Simulation summary

Crystal; Symmetry; Case; Theory; Result
Cs3Ca2I2Br5; I4/mmm, #139; -; r²SCAN+rVV10; "nearest neighbours (Ca–Br) 2.83 Å; nearest neighbours (Ca–I) 3.09 Å; nearest neighbours (Cs–I) 3.81 Å; nearest neighbours (Cs–Br) 3.82 Å"
LaNiCuGa; R3m, #160; -; r2SCAN meta-GGA; "electrons per atom (filled shells, La 5d) 2.2; band centre from the Fermi level (filled shells, La 5d) -2.27 eV; electrons per atom (filled shells, La 4f) 0.2; band centre from the Fermi level (filled shells, La 4f) -1.79 eV; electrons per atom (filled shells, Ni 3d) 8.9; band centre from the Fermi level (filled shells, Ni 3d) -1.84 eV"
SrAgBiF6; P42nm, #102; -; r2SCAN meta-GGA; "mean Bader charge (Ag) 0.80 e; mean Bader charge (Sr) 1.73 e; mean Bader charge (Bi) 2.25 e; mean Bader charge (F) -0.80 e"
C6H16In2N2Se5; C2/c; -; r²SCAN+rVV10; distance to the next valence band 0.00 eV
Sc2ZrPd4Si4; Immm, #71; -; r2SCAN meta-GGA; "elastic constant (C44) 82.5 GPa; elastic constant (C55) 82.6 GPa; elastic constant (C66) 88.9 GPa"
Ba2CaCuNi2F14; Cc, #9; -; r²SCAN+U; magnetic moment 0.05 μB per atom
Gd7RuI12; R-3; 99Ru Mössbauer spectrum; r²SCAN+rVV10; "isomer shift against Ru metal (Ru) 0.59 mm/s; quadrupole coupling (Ru) -0.99 mm/s; field gradient Vzz (Ru) -12.8 ×10²¹ V/m²; field gradient's asymmetry (Ru) 0.01"
Cs4CaGe3Br12; Im-3m, #229; -; r²SCAN+rVV10; "field gradient Vzz (Cs) 0.47 ×10²¹ V/m²; field gradient's asymmetry (Cs) 0.00; quadrupole coupling size (Cs) 0.039 MHz; highest NQR line (Cs) 0.008 MHz; field gradient Vzz (Ca) 0.00 ×10²¹ V/m²; field gradient Vzz (Ge) 1.41 ×10²¹ V/m²"
KFe(CO3)2; R-3; -; r²SCAN+U; "field gradient Vzz (K) -2.71 ×10²¹ V/m²; field gradient's asymmetry (K) 0.00; quadrupole coupling size (K) 3.94 MHz; highest NQR line (K) 1.97 MHz; field gradient Vzz (Fe) 1.14 ×10²¹ V/m²; field gradient's asymmetry (Fe) 0.04"
Am8Sb3O8; C2/m, #12; -; r2SCAN meta-GGA; magnetic moment 2.55 μB per atom
LaIrBr; P-3m1, #164; -; r²SCAN+rVV10; "quadrupole coupling size (Br) 12.7 MHz; highest NQR line (Br) 6.33 MHz"
LiBaGaAs2; C2/m, #12; -; r2SCAN meta-GGA; "hole mass (along a) 0.16 m_e; hole mass (normal to the ab plane) 0.53 m_e; hole mass (along b) 1.7 m_e"
InSeBr; P21/c; -; r²SCAN+rVV10; formation energy -0.85 eV per atom
Mn2TiGa; P4/mmm; -; r2SCAN meta-GGA; "mean Bader charge (Mn) -0.26 e; mean Bader charge (Ti) 1.11 e; mean Bader charge (Ga) -0.58 e"
LaZrZn2; P4/mmm; -; r2SCAN meta-GGA; "quadrupole coupling size (Zr) 38.0 MHz; highest NQR line (Zr) 11.4 MHz; field gradient Vzz (Zn) -0.27 ×10²¹ V/m²; field gradient's asymmetry (Zn) 0.00; quadrupole coupling size (Zn) 0.809 MHz; highest NQR line (Zn) 0.243 MHz"
SrAg2Sn2; C2/m, #12; -; r2SCAN meta-GGA; "interband ε2 (3 eV) 11; interband ε2 (5 eV) 5.5"
LiBr·H2O; Cmcm, #63; -; r2SCAN meta-GGA; "bulk over shear modulus 1.76; longitudinal sound speed 4.05 km/s; transverse sound speed 2.31 km/s; mean sound speed 2.56 km/s; Debye temperature 327 K; minimum lattice thermal conductivity 0.89 W/(m K)"
YInSe3; R3m; -; r²SCAN+rVV10; computed band gap 1.05 eV
Ni4IrPt3; C2/m, #12; -; r2SCAN meta-GGA; "electrons per atom (filled shells, Ni 3d) 8.7; band centre from the Fermi level (filled shells, Ni 3d) -2.08 eV; electrons per atom (filled shells, Ir 5d) 8.0; band centre from the Fermi level (filled shells, Ir 5d) -3.20 eV; electrons per atom (filled shells, Pt 5d) 9.0; band centre from the Fermi level (filled shells, Pt 5d) -3.74 eV"
Cu2ZnZrS4; I-42m, #121; -; r2SCAN meta-GGA; "mean Bader charge (Cu) 0.55 e; mean Bader charge (Zn) 0.96 e; mean Bader charge (Zr) 2.07 e; mean Bader charge (S) -1.03 e"
dibarium silicide (Ba2Si); Pnma, #62; -; r2SCAN meta-GGA; "bulk over shear modulus 1.89; longitudinal sound speed 3.08 km/s; transverse sound speed 1.72 km/s; mean sound speed 1.91 km/s; Debye temperature 168 K; minimum lattice thermal conductivity 0.32 W/(m K)"
In4Ga2Bi3; P-1, #2; -; r²SCAN+rVV10; "elastic constant (C24) 7.6 GPa; elastic constant (C25) -0.3 GPa; elastic constant (C26) -0.5 GPa; elastic constant (C34) -3.3 GPa; elastic constant (C35) -0.9 GPa; elastic constant (C36) 0.4 GPa"
U2RuGa8; P4/mmm, #123; -; r2SCAN meta-GGA; "shear modulus 67.3 GPa; Young's modulus 165 GPa; Poisson ratio 0.23; density 9.23 g/cm³; hydrostatic bulk modulus 101 GPa; universal anisotropy index 0.07"
Ba2Pd6ZnGe; C2/m, #12; -; r2SCAN meta-GGA; "colour CIELAB (L*) 77; colour CIELAB (a*) 0.00; colour CIELAB (b*) -2; colour CIELAB (C*) 2"